Computed values

compound	symmetry	system	method	work function φ [eV]
ScTi2Mo2Tc2	R-3m	(10-10) surface	r2SCAN	3.72
PtTlPb	P4/mbm	(100) slab	r2SCAN+rVV10	3.78
ordered Hf0.5Ti0.5Si2	Amm2	(110) slab	r2SCAN	4.20
KZr4AlC2O2	P6_3/mmc	(0001) slab	r2SCAN	2.46
FePt2	I4/mmm	(101) slab	r2SCAN	4.56
Cu13BeO	P-3m1	(0001) slab	r2SCAN	4.01
Y3Pt4Al7	C2/m	(112) slab	r2SCAN	4.06
TiPd2	I4/mmm	(110) slab	r2SCAN	4.43